DFT results

- orthorhombic TaNb2B4 [Immm, No. 71]: r²SCAN modulus of rigidity 216 GPa, Young's modulus E 520 GPa
- Cu2HgSiSe3S [Cm]: r²SCAN modulus of rigidity 27 GPa, Young's modulus E 71 GPa
- MgSeO3 [Pnma]: r2SCAN+rVV10 modulus of rigidity 65 GPa, Young's modulus E 160 GPa
- Bi3Ge6WO18 [P1]: r²SCAN modulus of rigidity 28 GPa, Young's modulus E 67 GPa
- trigonal YHf2N3 [P-3m1, No. 164]: r²SCAN modulus of rigidity 169 GPa, Young's modulus E 412 GPa
- Ga4TeSe3 [Cm]: r²SCAN modulus of rigidity 13 GPa, Young's modulus E 33 GPa
- hexagonal Zn4In2O7 [P6_3/mmc, No. 194]: r²SCAN modulus of rigidity 48 GPa, Young's modulus E 130 GPa
- ScV2O6 [Pc]: r2SCAN+U modulus of rigidity 69 GPa, Young's modulus E 175 GPa
- hexagonal SnTaS2 [P6_3/mmc, No. 194]: r²SCAN modulus of rigidity 34 GPa, Young's modulus E 89 GPa
- triclinic LiHC2O2 [P-1, No. 2]: r2SCAN+rVV10 modulus of rigidity 20 GPa, Young's modulus E 53 GPa
- orthorhombic Ti2Ge3Si [C222_1, No. 20]: PBEsol modulus of rigidity 100 GPa, Young's modulus E 240 GPa
- Li3GdAs2 [P-3m1]: r²SCAN modulus of rigidity 48 GPa, Young's modulus E 113 GPa
- orthorhombic MnCo2Ga4 [Immm, No. 71]: r²SCAN modulus of rigidity 64 GPa, Young's modulus E 164 GPa
- orthorhombic Ga4SnO7 [Pmn2_1, No. 31]: r²SCAN modulus of rigidity 26 GPa, Young's modulus E 64 GPa
- orthorhombic NdHf4N6 [Cmcm, No. 63]: r²SCAN modulus of rigidity 139 GPa, Young's modulus E 346 GPa
- rhombohedral Y5Zr3N8 [R-3m, No. 166]: r²SCAN modulus of rigidity 148 GPa, Young's modulus E 358 GPa